Calculated properties

bare Mo(110), C atom (in CH3In; bonded to 3 H and In) of reacted InMe3 (split into CH3In (on Mo) and 2 × CH3 (on Mo)), coverage 0.89 per nm²
functional: PBEsol ΔSCF on r2SCAN+rVV10 geometries
remark: its lab check passed, but had no case like this; other products may be lower; a charge-transfer final state, so the main line may lie higher
binding energy of the C 1s photoemission line (zero at the Fermi level, calibrated using one measured line): 283.66 eV

β-Si3N4(0001) (6.0 NH2/nm², 6.0 NH/nm²), C atom (in C3H7Cl2Si; bonded to 3 H and C) of the adsorbed product of the step N-H* + Si(nPr)Cl3 → N-Si(nPr)Cl2* + HCl, adsorbed at an areal density of 0.67/nm²
functional: PBEsol ΔSCF on r2SCAN+rVV10 geometries
remark: its lab check passed, but had no case like this; the product may have lower forms
C 1s BE (vs. E_vac of the adsorbate-free surface, one-point calibration to experiment): 289.19 eV